r2SCAN+SOC run on rhombohedral Sr2PdZn (space group R3m), (11-20) surface plane, 4.4 Å film (remark: doubtful: it includes the strain energy of another functional's geometry) finished: surface formation energy = 0.60 J m⁻²
DFT (PBEsol) run on rhombohedral Y2Pt6P (space group R-3m), (0001) surface plane, 17.0 Å film finished: surface formation energy = 1.17 J m⁻²
mBEEF run on orthorhombic Ca2MgPd2 (space group Immm), (100) surface plane, 4.3 Å film (remark: doubtful: it includes the strain energy of another functional's geometry) finished: surface formation energy = 0.84 J m⁻²
DFT-LDA run on BaAg2BSe4 (space group I-42m), (100) surface, 10.2 Å film (remark: doubtful: it includes the strain energy of another functional's geometry) finished: surface formation energy = 0.56 J m⁻²
DFT (PBEsol) run on beta-RbCrCl3 (space group C2/m), (100) surface, 12.0 Å film (remark: not the ground state) finished: surface formation energy = 0.12 J m⁻²
DFT-LDA run on orthorhombic ReFeP (space group Pnma), (010) surface plane, 3.7 Å film (remark: doubtful: it includes the strain energy of another functional's geometry) finished: surface formation energy = 3.20 J m⁻²
HSE06 hybrid DFT run on hexagonal CaAuAs (space group P6_3mc), (11-20) surface plane, 4.4 Å film (remark: doubtful: it includes the strain energy of another functional's geometry) finished: surface formation energy = 0.83 J m⁻²
DFT (PBEsol) run on Cu4As (space group I4/m), (101) surface, 9.3 Å film finished: surface formation energy = 1.30 J m⁻²
DFT (PBEsol) run on monoclinic Y3Te2S2 (space group C2/m), (001) surface plane, 21.5 Å film finished: surface formation energy = 0.41 J m⁻²
PET-MAD-S 1.6+D3(BJ) (machine-learned potential) run on orthorhombic Ga2AsSb (space group Pmn2_1), (100) surface plane, 8.3 Å film finished: surface formation energy = 0.72 J m⁻²
PET-OMat-S (machine-learned potential) run on trigonal HfNi3Zn2 (space group P-3m1), (10-10) surface plane, 3.6 Å film finished: surface formation energy = 1.71 J m⁻²
BEEF-vdW run on CdZnO2 (space group Cmc21), (010) surface, 12.6 Å film (remark: doubtful: it includes the strain energy of another functional's geometry) finished: surface formation energy = 1.06 J m⁻²
vdW-DF3-opt1 run on L12 TaRh3, (111) surface plane, 4.4 Å film (remark: doubtful: it includes the strain energy of another functional's geometry) finished: surface formation energy = 2.66 J m⁻²
DFT (PBEsol) run on YbRu2Si2 (space group I4/mmm), (100) surface, 6.2 Å film finished: surface formation energy = 2.27 J m⁻²
PET-OMat-S+D3(BJ) (machine-learned potential) run on tetragonal ZnSb2 (space group P4_32_12), (001) surface plane, 10.5 Å film finished: surface formation energy = 0.42 J m⁻²
r2SCAN+SOC run on GaAlNSb (space group Cc), (010) surface, 3.7 Å film (remark: doubtful: it includes the strain energy of another functional's geometry) finished: surface formation energy = 0.26 J m⁻²
HSE06 hybrid DFT run on orthorhombic Fe5Ir (space group Cmmm), (010) surface plane, 17.3 Å film (remark: doubtful: it includes the strain energy of another functional's geometry) finished: surface formation energy = 1.98 J m⁻²
MACE-MPA-0 (machine-learned potential) run on tetragonal ZrCoGe (space group P4/nmm), (001) surface plane, 6.4 Å film finished: surface formation energy = 1.47 J m⁻²
r2SCAN meta-GGA run on Pd2Sn (space group P-62m), (10-10) surface, 12.8 Å film finished: surface formation energy = 1.34 J m⁻²
DFT (PBEsol) run on Sc3RhGa3Si2 (space group P-62m), (10-10) surface, 22.6 Å film finished: surface formation energy = 1.50 J m⁻²
PET-OMat-S (machine-learned potential) run on α-Mg2C3, (100) surface plane, 10.5 Å film finished: surface formation energy = 1.25 J m⁻²
HSE06 hybrid DFT run on monoclinic Ta5WC6 (space group C2/m), (100) surface plane, 14.1 Å film (remark: doubtful: it includes the strain energy of another functional's geometry) finished: surface formation energy = 3.29 J m⁻²
MS1 run on monoclinic RhPt2Bi4 (space group C2/m), (001) surface plane, 18.2 Å film (remark: doubtful: it includes the strain energy of another functional's geometry) finished: surface formation energy = 1.09 J m⁻²
DFT-LDA run on trigonal MoMnGaC (space group P-3m1), (11-20) surface plane, 7.4 Å film (remark: doubtful: it includes the strain energy of another functional's geometry) finished: surface formation energy = 2.60 J m⁻²